Computed values

## amorphous In-Ga-Zn oxide (In:Ga:Zn = 10:1:1), In atom (bonded to 6 O at 2.08 to 2.46 Å), defect-free, quenched sample 3
r2SCAN meta-GGA results
remark: such values missed their lab check, which had only other elements; a learned potential made the glass
¹¹⁵In quadrupole coupling C_Q (eQV_zz/h): -289 MHz
EFG tensor asymmetry: 0.64

## amorphous form of InGaZnO4, In atom (bonded to 5 O at 2.08 to 2.21 Å), defect-free, quenched sample 7
r2SCAN meta-GGA results
remark: such values missed their lab check, which had only other elements; a learned potential made the glass
¹¹⁵In quadrupole coupling C_Q (eQV_zz/h): 289 MHz
EFG tensor asymmetry: 0.54

## indium gallium oxide (amorphous, 3 In per 1 Ga), In atom (neighbours O at 2.15, 2.17, 2.17, 2.19, 2.19 and 2.23 Å; nearest metal In at 3.19 Å; 2.63 Å from the defect) at interstitial H (charge +1; as a hydroxyl; nearest metals In at 2.6 Å, In at 2.6 Å, Ga at 2.8 Å, In at 2.8 Å and In at 3.2 Å)
LAK on r2SCAN geometries results
remark: such values missed their lab check, which had only other elements; a learned potential made the glass; includes a lasting rearrangement of the glass
¹¹⁵In quadrupole coupling C_Q (eQV_zz/h): 145 MHz
EFG tensor asymmetry: 0.47

## amorphous 3:1:1 indium-gallium-zinc oxide, In atom (bonded to 7 O at 2.20 to 2.55 Å), defect-free, quenched sample 2
HSE06 on r2SCAN geometries results
remark: such values missed their lab check, which had only other elements; a learned potential made the glass
¹¹⁵In quadrupole coupling C_Q (eQV_zz/h): 169 MHz

## amorphous 5:1:6 indium-gallium-zinc oxide, In atom (bonded to 5 O; to 6 O without the defect; 2.27 Å from the defect) at an O vacancy holding one H (charge +1; as H on metal; the missing O was bonded to 4 In; nearest metals In at 1.9 Å, In at 2.3 Å, In at 2.3 Å, In at 2.4 Å and In at 3.8 Å)
r2SCAN meta-GGA results
remark: such values missed their lab check, which had only other elements; a learned potential made the glass
¹¹⁵In quadrupole coupling C_Q (eQV_zz/h): 180 MHz
EFG tensor asymmetry: 0.42

## amorphous In-Ga-Zn oxide (In:Ga:Zn = 4:1:1), In atom (bonded to 6 O at 2.11 to 2.31 Å), defect-free, quenched sample 2
HSE06 on r2SCAN geometries results
remark: such values missed their lab check, which had only other elements; a learned potential made the glass
¹¹⁵In quadrupole coupling C_Q (eQV_zz/h): 235 MHz

## amorphous In-Ga-Zn oxide (In:Ga:Zn = 1:2:1), In atom (bonded to 5 O; 3.90 Å from the defect) at an O vacancy holding one H (charge +1; as H on metal; the missing O was bonded to 3 In and 1 Ga; nearest metals In at 1.9 Å, In at 2.5 Å, In at 2.6 Å, Ga at 2.7 Å and Zn at 3.0 Å)
LAK on r2SCAN geometries results
remark: such values missed their lab check, which had only other elements; a learned potential made the glass; includes a lasting rearrangement of the glass
¹¹⁵In quadrupole coupling C_Q (eQV_zz/h): -212 MHz

## indium zinc oxide (amorphous, 2 In per 1 Zn), In atom (bonded to 6 O; 3.34 Å from the defect) at an O vacancy (charge 0; the missing O was bonded to 3 In and 1 Zn; nearest metals In at 1.7 Å, Zn at 1.8 Å, In at 2.2 Å, In at 3.0 Å and In at 3.3 Å)
LAK on r2SCAN geometries results
remark: such values missed their lab check, which had only other elements; a learned potential made the glass; it may ionize in a larger cell
¹¹⁵In quadrupole coupling C_Q (eQV_zz/h): 83 MHz

## amorphous form of In2O3, In atom (bonded to 5 O; 2.95 Å from the defect) at an O vacancy holding two H (charge +2; as one H on metal and a hydroxyl; the missing O was bonded to 4 In; nearest metals In at 2.1 Å, In at 2.5 Å, In at 2.8 Å, In at 2.9 Å and In at 3.5 Å)
LAK on r2SCAN geometries results
remark: such values missed their lab check, which had only other elements; a learned potential made the glass
¹¹⁵In quadrupole coupling C_Q (eQV_zz/h): 276 MHz

## amorphous 2:1:1 indium-gallium-zinc oxide, In atom (bonded to 6 O; 2.22 Å from the defect) at an O vacancy (charge +2; the missing O was bonded to 4 In; nearest metals In at 2.1 Å, In at 2.2 Å, In at 2.6 Å, In at 2.9 Å and In at 3.5 Å)
HSE06 on r2SCAN geometries results
remark: such values missed their lab check, which had only other elements; a learned potential made the glass
¹¹⁵In quadrupole coupling C_Q (eQV_zz/h): 250 MHz

## indium gallium oxide (amorphous, 1 In per 1 Ga), In atom (bonded to 7 O at 2.12 to 2.56 Å), defect-free, quenched sample 1
HSE06 on r2SCAN geometries results
remark: such values missed their lab check, which had only other elements; a learned potential made the glass
¹¹⁵In quadrupole coupling C_Q (eQV_zz/h): 116 MHz

## amorphous In-Ga-Zn oxide (In:Ga:Zn = 4:2:3), In atom (neighbours O at 2.10, 2.21, 2.25 and 2.32 Å; H at 1.75 Å; nearest metal Ga at 3.06 Å; 1.75 Å from the defect) at interstitial H (charge -1; as H on metal; nearest metals In at 1.7 Å, In at 2.1 Å, Zn at 2.9 Å, Ga at 3.0 Å and In at 3.1 Å)
r2SCAN meta-GGA results
remark: such values missed their lab check, which had only other elements; a learned potential made the glass; usually not the lowest form at this charge
¹¹⁵In quadrupole coupling C_Q (eQV_zz/h): -432 MHz
EFG tensor asymmetry: 0.34